DFT results

Task: estimate the HSE result for neutral v_Rh in CoRhV6 (Pm-3) (32-atom cell, μ_i = μ_i(pure element)) (remark: doubtful: it includes the strain energy of another functional's geometry).
Answer: ΔE_f 5.6 eV

Q: What does r²SCAN give for neutral V_Pt in Ga3PtZr2 (P6_3/mmc) (36-atom cell, μ_i = μ_i(pure element))?
A: The ΔE_f is 3.0 eV.

Q: What does PET-OMat-S (machine-learned potential) give for neutral V_Sc in Sn3NiPd2Sc3 (P-62m) (27-atom cell, μ_i = μ_i(pure element))?
A: The ΔE_f is 2.3 eV.

Q: What does HSE give for neutral Rh_Au (5-fold site) in Zn4Au3RhLa2 (P-4m2) (30-atom cell, μ_i = μ_i(pure element)) (remark: doubtful: it includes the strain energy of another functional's geometry)?
A: The ΔE_f is -0.2 eV.

Task: estimate the LDA result for neutral Zn_i in ZnKB3O6 (P-1) (44-atom cell, μ_i = μ_i(pure element)) (remark: doubtful: it includes the strain energy of another functional's geometry).
Answer: ΔE_f 2.0 eV

Q: What does GGA-PBEsol give for neutral V_As in Ca2Ba2As2O (I4/mmm) (35-atom cell, μ_i = μ_i(pure element))?
A: The ΔE_f is 3.6 eV.

Q: What does TM give for neutral N_i in Au6Si (P4/mmm) (supercell size: 28 atoms, chemical potential limit: Si-rich) (remark: doubtful: it includes the strain energy of another functional's geometry)?
A: The ΔE_f is 2.0 eV.

Q: What does HSE give for neutral Zr_Ba in RuZrBa2O6 (Fm-3m) (30-atom cell, μ_i = μ_i(pure element)) (remark: doubtful: it includes the strain energy of another functional's geometry)?
A: The ΔE_f is 0.1 eV.